Computed values

According to r²SCAN, TlHCl2 in R-3m, #166 has a direction-averaged hole mass m_h (harmonic mean) of 2.699 m₀.

According to TASK, Be3HgS4 in P-43m, #215 has a direction-averaged hole mass m_h (harmonic mean) of 0.539 m₀.

According to mBJ, beta-cristobalite-type GeO2 in I-42d (+2.4% uniaxial strain along [001]) has a theoretical band gap E_g of 6.49 eV. As measured, unstrained GeO2 (amorphous) has an optical gap of 5.6 eV (absorption edge, fused glass).

According to SevenNet-l3i5+D3(BJ) (machine-learned potential), Gd3CuO6 in P-1, #2 has a modulus of rigidity (Hill average) of 53.20 GPa, an isotropic Young's modulus in the Voigt–Reuss–Hill (VRH) scheme of 140.4 GPa, a Hill-averaged Poisson ratio of 0.319, a longitudinal wave speed c_L in a polycrystal of 5.053 km s⁻¹, a polycrystalline shear wave velocity of 2.603 km s⁻¹ and an elastic Debye temperature θ_D of 365.8 K.

At the LDA level, LiMgHgBi in F-43m, #216 shows an average volume per atom of 21.4 A^3/atom.

According to PET-OMAD-S (machine-learned potential), B4P2AsSb in Pmm2 (at 20 GPa) has a direction-averaged lattice contribution to the thermal conductivity at 300 K of 200.6 W m⁻¹ K⁻¹ and an average κ_L at 300 K (isotopically pure) of 225.3 W m⁻¹ K⁻¹.

According to HSE06, CsK3Cl4 in Cmmm, #65 (+4.5% biaxial strain in the (010) plane) has a lowest q = 0 optical phonon frequency ν_opt (minus sign if imaginary) of 42.25 1/cm.

According to PBEsol, CaRh2O6 in P-31m, #162 has a polycrystalline shear wave velocity of 2.880 km s⁻¹ and an elastic Debye temperature θ_D of 415.2 K.